DFT results

Formula, Symmetry, Method, Remark, Result, expt.
KH2PO4, #4, r2SCAN shifted to the HSE06 gap, -, n_∞ 1.51; optical permittivity ε_opt 2.27; refractive index at 589 nm 1.52; double refraction at long wavelengths 0.034; birefringence (λ = 589 nm) 0.035; reciprocal dispersive power 87, "KH2PO4 (I-42d): refractive index 1.51 (single crystal, n0), electronic permittivity 2.28 (single crystal, at 500 nm, in the basal plane, square of index near 500 nm, not long-wavelength limit), size of the birefringence 0.0418 (at 532 nm)"
double perovskite Cs2NaTbCl6, -, r2SCAN+rVV10 shifted to the HSE06 gap, 4f levels left out, n_∞ 1.68; optical permittivity ε_opt 2.81; refractive index at 589 nm 1.70; reciprocal dispersive power 45; direct absorption onset at α = 1 μm⁻¹ 6.72 eV; computed absorption onset relative to the band gap 0.17 eV, -
SnBSe3, P1, r2SCAN+rVV10 shifted to the HSE06 gap, -, n_∞ 3.08; optical permittivity ε_opt 9.47; refractive index at 589 nm 3.50; double refraction at long wavelengths 0.828; birefringence (λ = 589 nm) 0.426; direct absorption onset at α = 1 μm⁻¹ 1.71 eV, -
Ba2Fe2AlF11, P32, r2SCAN+U shifted to the HSE06 gap, -, n_∞ 1.52; optical permittivity ε_opt 2.32; refractive index at 589 nm 1.53; double refraction at long wavelengths 0.007; birefringence (λ = 589 nm) 0.007; reciprocal dispersive power 79, -
CaSb2Te4, #166, r2SCAN+rVV10 shifted to the HSE06 gap, -, n_∞ 4.20; optical permittivity ε_opt 17.6; refractive index at 589 nm 4.97; double refraction at long wavelengths 0.345; birefringence (λ = 589 nm) 0.333; direct absorption onset at α = 1 μm⁻¹ 1.08 eV, -
Cs4Ni3F10, Cmce, r2SCAN+U shifted to the HSE06 gap, -, n_∞ 1.54; optical permittivity ε_opt 2.38; refractive index at 589 nm 1.55; double refraction at long wavelengths 0.003; birefringence (λ = 589 nm) 0.003; reciprocal dispersive power 75, -
PbHS, #14, r2SCAN shifted to the HSE06 gap + spin-orbit coupling, -, n_∞ 2.90; optical permittivity ε_opt 8.39; refractive index at 589 nm 3.66; double refraction at long wavelengths 0.715; birefringence (λ = 589 nm) 1.525; direct absorption onset at α = 1 μm⁻¹ 1.97 eV, -
Ti4O7, #1, r2SCAN+U shifted to the HSE06 gap, -, n_∞ 2.68; optical permittivity ε_opt 7.20; refractive index at 589 nm 1.91; double refraction at long wavelengths 0.426; birefringence (λ = 589 nm) 0.843; direct absorption onset at α = 1 μm⁻¹ 1.29 eV, -
Ag2Si2O5, #60, r2SCAN shifted to the HSE06 gap, -, n_∞ 1.75; optical permittivity ε_opt 3.06; refractive index at 589 nm 1.78; double refraction at long wavelengths 0.052; birefringence (λ = 589 nm) 0.063; reciprocal dispersive power 30, -
PbH4Se, #63, r2SCAN shifted to the HSE06 gap + spin-orbit coupling, -, n_∞ 2.56; optical permittivity ε_opt 6.53; refractive index at 589 nm 3.24; double refraction at long wavelengths 0.829; birefringence (λ = 589 nm) 1.976; direct absorption onset at α = 1 μm⁻¹ 2.28 eV, -
FrAg2CuSe2, #12, r2SCAN+rVV10 shifted to the HSE06 gap, -, n_∞ 2.25; optical permittivity ε_opt 5.04; refractive index at 589 nm 2.42; double refraction at long wavelengths 0.116; birefringence (λ = 589 nm) 0.221; reciprocal dispersive power 7.8, -
inverse perovskite LiSrH3, Pm-3m, r2SCAN shifted to the HSE06 gap, -, n_∞ 2.00; optical permittivity ε_opt 4.02; refractive index at 589 nm 2.08; reciprocal dispersive power 18; direct absorption onset at α = 1 μm⁻¹ 3.96 eV; computed absorption onset relative to the band gap 1.19 eV, -
Cs2PbCuF6, #225, r2SCAN shifted to the HSE06 gap, -, n_∞ 1.65; optical permittivity ε_opt 2.72; refractive index at 589 nm 1.68; reciprocal dispersive power 26; direct absorption onset at α = 1 μm⁻¹ 3.39 eV; computed absorption onset relative to the band gap 0.25 eV, -
Cu5ScS4, #71, r2SCAN shifted to the HSE06 gap, -, n_∞ 3.09; optical permittivity ε_opt 9.55; refractive index at 589 nm 3.50; double refraction at long wavelengths 0.202; birefringence (λ = 589 nm) 0.418; direct absorption onset at α = 1 μm⁻¹ 1.68 eV, -
PmTbS3, #62, r2SCAN shifted to the HSE06 gap, -, n_∞ 2.64; optical permittivity ε_opt 6.98; refractive index at 589 nm 2.86; double refraction at long wavelengths 0.037; birefringence (λ = 589 nm) 0.034; direct absorption onset at α = 1 μm⁻¹ 2.03 eV, -
CrW2Se2S4, #160, r2SCAN+rVV10 shifted to the HSE06 gap, -, n_∞ 3.89; optical permittivity ε_opt 15.1; refractive index at 589 nm 4.03; double refraction at long wavelengths 1.328; birefringence (λ = 589 nm) 1.116; direct absorption onset at α = 1 μm⁻¹ 0.78 eV, -
C12H15Cl2NO4, #2, r2SCAN+rVV10 shifted to the HSE06 gap, -, n_∞ 1.71; optical permittivity ε_opt 2.93; refractive index at 589 nm 1.74; double refraction at long wavelengths 0.246; birefringence (λ = 589 nm) 0.274; reciprocal dispersive power 31, -
RbCaI3, #63, r2SCAN+rVV10 shifted to the HSE06 gap, -, n_∞ 1.87; optical permittivity ε_opt 3.50; refractive index at 589 nm 1.92; double refraction at long wavelengths 0.008; birefringence (λ = 589 nm) 0.010; reciprocal dispersive power 26, -
TlAg2ICl2, #11, r2SCAN+rVV10 shifted to the HSE06 gap, -, n_∞ 2.16; optical permittivity ε_opt 4.66; refractive index at 589 nm 2.25; double refraction at long wavelengths 0.071; birefringence (λ = 589 nm) 0.094; reciprocal dispersive power 16, -
Ca5P8, #12, r2SCAN shifted to the HSE06 gap, -, n_∞ 2.87; optical permittivity ε_opt 8.24; refractive index at 589 nm 3.35; double refraction at long wavelengths 0.133; birefringence (λ = 589 nm) 0.201; direct absorption onset at α = 1 μm⁻¹ 2.23 eV, -
RaAl2As2O7, #155, r2SCAN shifted to the HSE06 gap, -, n_∞ 1.71; optical permittivity ε_opt 2.94; refractive index at 589 nm 1.74; double refraction at long wavelengths 0.059; birefringence (λ = 589 nm) 0.065; reciprocal dispersive power 40, -
Na2Y2SnS6, #12, r2SCAN shifted to the HSE06 gap, -, n_∞ 2.29; optical permittivity ε_opt 5.25; refractive index at 589 nm 2.46; double refraction at long wavelengths 0.179; birefringence (λ = 589 nm) 0.272; direct absorption onset at α = 1 μm⁻¹ 2.69 eV, -
Ca4Te3I2, #12, r2SCAN+rVV10 shifted to the HSE06 gap, -, n_∞ 2.22; optical permittivity ε_opt 4.94; refractive index at 589 nm 2.35; double refraction at long wavelengths 0.060; birefringence (λ = 589 nm) 0.086; reciprocal dispersive power 13, -
Cs2KAlAs2, #72, r2SCAN+rVV10 shifted to the HSE06 gap, -, n_∞ 2.52; optical permittivity ε_opt 6.37; refractive index at 589 nm 3.05; double refraction at long wavelengths 0.087; birefringence (λ = 589 nm) 0.107; direct absorption onset at α = 1 μm⁻¹ 1.98 eV, -
Ag2ZnGeTe4, #82, r2SCAN+rVV10 shifted to the HSE06 gap, -, n_∞ 3.25; optical permittivity ε_opt 10.5; refractive index at 589 nm 2.85; double refraction at long wavelengths 0.033; birefringence (λ = 589 nm) 0.268; direct absorption onset at α = 1 μm⁻¹ 1.03 eV, -
TbO(OH), P21/m, r2SCAN shifted to the HSE06 gap, -, n_∞ 1.84; optical permittivity ε_opt 3.39; refractive index at 589 nm 1.86; double refraction at long wavelengths 0.050; birefringence (λ = 589 nm) 0.052; reciprocal dispersive power 51, -
MnSc6O12, #148, r2SCAN+U shifted to the HSE06 gap, -, n_∞ 2.57; optical permittivity ε_opt 6.60; refractive index at 589 nm 3.05; double refraction at long wavelengths 0.578; birefringence (λ = 589 nm) 1.470; direct absorption onset at α = 1 μm⁻¹ 1.34 eV, -
C2H7GdO8S, P-1, r2SCAN+rVV10 shifted to the HSE06 gap, -, n_∞ 1.63; optical permittivity ε_opt 2.65; refractive index at 589 nm 1.64; double refraction at long wavelengths 0.061; birefringence (λ = 589 nm) 0.064; reciprocal dispersive power 77, -
Hg3AsO4, P21/c, r2SCAN shifted to the HSE06 gap, -, n_∞ 2.29; optical permittivity ε_opt 5.23; refractive index at 589 nm 2.45; double refraction at long wavelengths 0.145; birefringence (λ = 589 nm) 0.196; direct absorption onset at α = 1 μm⁻¹ 2.72 eV, -
CuCd2(PO4)2, #2, r2SCAN shifted to the HSE06 gap, -, n_∞ 1.71; optical permittivity ε_opt 2.92; refractive index at 589 nm 1.73; double refraction at long wavelengths 0.097; birefringence (λ = 589 nm) 0.111; reciprocal dispersive power 46, -
VO2F, #9, r2SCAN shifted to the HSE06 gap, -, n_∞ 2.16; optical permittivity ε_opt 4.68; refractive index at 589 nm 2.27; double refraction at long wavelengths 0.233; birefringence (λ = 589 nm) 0.255; reciprocal dispersive power 15, -
BeGa2S4, #121, r2SCAN shifted to the HSE06 gap, -, n_∞ 2.33; optical permittivity ε_opt 5.43; refractive index at 589 nm 2.42; double refraction at long wavelengths 0.029; birefringence (λ = 589 nm) 0.035; reciprocal dispersive power 20, -